Computed values

CO adsorbed on Ir(111)-(2×2)-O with 0.25 ML O in fcc hollows, associative (non-dissociative) adsorption at 0.98 nm⁻² by r2SCAN+rVV10 -> surface preparation energy (distortion to the adsorption geometry) 0.24 eV, ΔE_def of the adsorbate 0.02 eV, interaction energy (E_int) of the distorted fragments, adsorbate and surface -2.65 eV, ΔEc,nl on adsorption (nonlocal dispersion term) -0.18 eV, ZPE change on adsorption 0.09 eV, largest harmonic wavenumber of the adsorbed species 2078 cm-1
amorphous In-Ga-O with In:Ga = 1:2, O atom (bonded to 3 Ga; to 1 In and 2 Ga without the defect; 2.35 Å from the defect) at an O vacancy holding one H (charge +1; as H on metal; the missing O was bonded to 4 Ga; nearest metals Ga at 1.8 Å, Ga at 2.0 Å, Ga at 2.2 Å, Ga at 2.2 Å and Ga at 3.3 Å) by DFT (r2SCAN) (remark: such values missed their lab check; a learned potential made the glass) -> ¹⁷O QCC (C_Q) -3.43 MHz, electric field gradient asymmetry parameter 0.80
interstitial hydrogen in amorphous InGaZnO4 quenched at 270 K/ps, N = 168 atoms, sample 1 by DFT (r2SCAN) (remark: a learned potential made the glass; not checked against measurements) -> all-O-site mean energy relative to the global minimum found, q = +1 0.84 eV, σ(E) across all O sites at charge +1 0.40 eV
otherwise H-covered GaN(0001), reaction SiH4(g) + NH2* → NH(SiH3)* + H2(g) (exchange with a surface group; the two bonds swap partners) at a surface Ga atom, H on three top atoms in four, a neighbouring Ga bears H, 1.05 nm² cell by r2SCAN+rVV10 (remark: the saddle covers only a later part of the step; the surface rearranged as it relaxed) -> zero-point correction to the activation barrier, from the start of the path -0.16 eV, zero-point vibrational energy (ZPVE) correction to the TS energy, relative to the separated reactants -0.07 eV
rutile TiO2 with 2 Al for Ti and 1 O vacancy in 16 formula units, lowest arrangement found, stress-free, space group Fmm2, the ideal rutile cell's axes a ≤ b, single domain at 0 K and fixed strain by r2SCAN+rVV10 with PBEsol's Born charges and ε∞ (remark: this method missed its lab check; a very soft mode makes the permittivity uncertain along one axis; functionals disagree over twofold along one direction; functionals disagree on whether it's polar; the cell is polar, so this may be a frozen ferroelectric's response; undoped rutile TiO2 comes out much too soft) -> lowest principal value of the static dielectric constant κ 63.1, second-largest principal static dielectric constant 130, ε_static (largest eigenvalue) 950
ninth transition state in the aqueous cleavage of the Si-N bond of Si(NH2)2F-NHSiH3 (a cluster model of silicon nitride) by water (helped by H2SO4), 3 further explicit waters, etchant at 1 mol/L, its parts already together, associative path; at this point: Si-N breaks by ωB97M-V/SMD//B3LYP-D4 -> bond order (Wiberg) of the Si–N linkage to the departing fragment 0.05, IAO-derived charge of the silicon center 1.90 e, IAO charge on the leaving N -1.03 e
formation of 2 H* from surface-bound H2 on the (110) facet of Mo with (CH3)3CN already adsorbed at an areal density of 2.9 nm⁻², slab cell with a surface area of 1.75 nm² by r2SCAN+rVV10//rev-vdW-DF2 (remark: not checked against measurements; an adsorbed state may be short-lived; it may split as it lands) -> energy of reaction with all species adsorbed separately -1.29 eV
the first transition state in the aqueous cleavage of the Si-O bond of Si(CH3)2F-OSiH3 (a cluster model of a low-k organosilicate) by HF, 3 further explicit waters, etchant at 1 mol/L, associative path; at this point: Si-F forms and 2 H transfers by ωB97M-V/SMD//B3LYP-D4 -> bond order (Wiberg) of the Si–O linkage to the departing fragment 0.66, IAO-derived charge of the silicon center 1.73 e, IAO charge on the leaving O -0.99 e, Wiberg index of the developing Si···F bond 0.32
monoclinic ZrO2 (space group P21/c, no. 14), Sn_{Zr} center, charge +1, spin 1/2, about C1 symmetry, nucleus: Zr with 7 O at 2.05 to 2.27 Å, 2.27 Å from the atom with the most spin by r2SCAN on HSE06 geometries -> e²qQ/h (⁹¹Zr) -31.9 MHz, spin density integrated over the atom's Voronoi cell -0.013 electrons
ScSi (space group Cmcm, no. 63), V_{Si} center by DFT (PBEsol) (remark: the same calculation in r2SCAN missed its lab check on diffusion in compounds) -> effective E_f of the defect in stoichiometric material at 300 °C 2.27 eV
hydroxylated anatase TiO2(001) at a terminal OH coverage of 4.7 nm⁻², surface Ti atom (bonded to 5 O, and to S of the adsorbate; 1.6 Å below the adsorbate-free surface's top heavy atom) beside intact adsorbed EtSH, adsorbate coverage of 0.78 per nm² by r2SCAN+rVV10 (remark: the real surface's full reconstruction is left out) -> shortest Ti–O bond length 1.82 Å, length of the longest titanium–oxygen bond 1.98 Å, d(Ti–S_ads) 2.73 Å
an O vacancy near the interface of amorphous Al2O3 on amorphous InGaZnO4, 5.1 Å into the amorphous InGaZnO4 from interface 2, at a site bonded to 2 In + 2 Zn by TASK (remark: one site in one model; one charge is only metastable; the glass itself may hold the carrier; includes a wider rearrangement of the stack; not converged with the cell's size; a lower structure may be missing; the same calculation in HSE06 missed its lab check) -> ε(+2/+1) − E_VBM, a-InGaZnO4 2.63 eV
splitting of a free SiH2(OSiH3) molecule into neutral SiH(OSiH3) and H fragments by ωB97M-V//ωB97X-D3(BJ) (remark: not checked against measurements) -> bond strength (BDE, 0 K) 2.29 eV
the gas-phase dissociative ionization e⁻ + SeH(SiMe3) → SeH + SiMe3⁺ + 2 e⁻ by CCSD(T)//ωB97X-D3(BJ) (remark: not checked against measurements) -> minimum energy thermochemically required for the reaction at 0 K 9.77 eV
third transition state in the aqueous cleavage of the Si-N bond of Si(NH2)2(OH)-NHSiH3 (a cluster model of silicon nitride) by two HF, 3 further explicit waters, etchant at 1 mol/L, its parts already together, associative path; at this point: Si-F forms by ωB97M-V/SMD//B3LYP-D4 -> bond order (Wiberg) of the Si–N linkage to the departing fragment 0.78, IAO-derived charge of the silicon center 1.85 e, IAO charge on the leaving N -1.19 e, Wiberg index of the developing Si···F bond 0.07
freestanding (11-20)-oriented α-Al2O3 (corundum structure, R-3c) film 10 cation layers thick, Miller indices referred to a 4.8 × 4.8 × 13.0 Å cell, clean surface by r2SCAN+rVV10 (remark: this method missed its lab check) -> bulk-referenced out-of-plane strain between cation planes 1 and 2 (labeled from the surface, two-face average) -0.8 %, bulk-referenced out-of-plane strain between cation planes 2 and 3 (labeled from the surface, two-face average) 0.2 %, bulk-referenced out-of-plane strain between cation planes 3 and 4 (labeled from the surface, two-face average) -0.1 %, bulk-referenced out-of-plane strain between cation planes 4 and 5 (labeled from the surface, two-face average) -0.1 %, bulk-referenced out-of-plane strain between cation planes 5 and 6 (labeled from the surface, two-face average) -0.1 %